First-principles data

Q: What does PET-OMAD-S (machine-learned potential) give for Ga substituting for Zn in CdZnSeTe in Pmn21 (1 in 8)?
A: The substitution energy E_sub is 0.55 eV.

Q: What does r2SCAN meta-GGA give for Hf3Co2Si2Ge in Cmc21?
A: The mean Ge–neighbor distance (9 nearest neighbors) is 2.608 Å.

Task: estimate the HSE06 hybrid DFT result for InGa3Al2N6 (100) in C2 (4.8 Å film).
Answer: surface energy σ 2.13 J/m²

Task: estimate the GAM result for a neutral Li monovacancy in LiLa2SbO6 in P21/c (40-atom cell).
Answer: total spin moment ms of the cell 1 μB and highest spin moment of any atom 0.080 μB

Task: estimate the HSE06 hybrid DFT result for Rb substituting for Ba in Ba3NiO4 in R-3c (1 in 12) (remark: doubtful).
Answer: calculated max. energy gap near EF 1.887 eV

Q: What does DFT-LDA give for a neutral Se-on-Zn antisite (site 1 of 5) in Cd2Zn5S6Se in R3m (42-atom cell, from the pure elements) (remark: doubtful: it includes the strain energy of another functional's geometry)?
A: The E_f is 3.05 eV.

Q: What does r2SCAN meta-GGA give for Ca substituting for Sr in SrMg2Pd in Cmcm (1 in 8)?
A: The average distance from the dopant site to its 13 nearest neighbors is 3.469 Å and the atomic volume change ΔΩ/Ω0 is -1.172 %.

Q: What does r2SCAN meta-GGA give for W substituting for Hf in ordered Hf0.2Ti0.8C in R-3m (1 in 4)?
A: The DOS near EF (about ±0.4 eV) is 0.168 states/eV per atom.

Q: What does r2SCAN meta-GGA give for a neutral Pt monovacancy (site 2 of 2) in Ti2MnPt2CuAl2 in P-4m2 (32-atom cell, from the pure elements)?
A: The E_f is 3.03 eV.

Task: estimate the DFT (PBEsol) result for the (010) surface of Rb2LiAs in Cmcm (20.5 Å film).
Answer: E_vac − E_CBM 1.87 eV

Task: estimate the DFT-LDA result for the (010) surface of Y2Cu2Ga in C2/c (10.8 Å film).
Answer: DOS near EF (about ±0.2 eV) 0.831 states/eV per atom

Task: estimate the HSE06 hybrid DFT result for the (110) surface of NiTaO4 in I41md (4.6 Å film).
Answer: surface energy σ 0.87 J/m²

Task: estimate the HSE06 hybrid DFT result for PdAu3In2 in C2/m.
Answer: DOS near EF (about ±0.4 eV) 0.260 states/eV per atom

Task: estimate the r2SCAN+D3(BJ) result for Y2OBr2 in C2/m.
Answer: mean Br–neighbor distance (3 nearest neighbors) 2.918 Å

Q: What does DFT (PBEsol) give for Zr3PAs in Cmcm?
A: The DOS near EF (about ±0.4 eV) is 0.637 states/eV per atom.

Q: What does r2SCAN meta-GGA give for WMoRu5Ag in Amm2?
A: The cell volume per atom is 14.3 Å^3/atom.

Q: What does PET-OMAD-S (machine-learned potential) give for CaY2Se4 (110) in Imma (11.6 Å film)?
A: The surface energy σ is 0.43 J/m².

Task: estimate the r2SCAN meta-GGA result for Hf3Sc3Ru4Ga2 in I4/mmm.
Answer: K0 148 GPa

Q: What does DFT (PBEsol) give for RhCu2Al3 in P-3m1?
A: The K0 is 159 GPa.

Q: What does GAM give for RbCaCO3F (11-20) in P-6m2 (12.8 Å film)?
A: The ionisation energy is 5.36 eV.

Task: estimate the HSE06+D3(BJ) result for a neutral S monovacancy (site 1 of 4) in TaSn3S8 in P-3m1 (36-atom cell).
Answer: DOS near EF (about ±0.4 eV) 0.128 states/eV per atom

Q: What does DFT (PBEsol) give for Mg2Hg2Zn3CdS8 in Pm (remark: doubtful: it relaxed to a cell whose proportions differ from the given one's by over 8%)?
A: The cell volume per atom is 22.2 Å^3/atom.

Q: What does r2SCAN meta-GGA give for Zr6AuBi2 in P31m?
A: The unit cell dimension a is 7.910 Å and the cell length c is 3.834 Å.

Q: What does DFT (PBEsol) give for Si substituting for Ge in Ni5Ge3 in P63/mcm (1 in 12)?
A: The DOS near EF (about ±0.4 eV) is 0.402 states/eV per atom.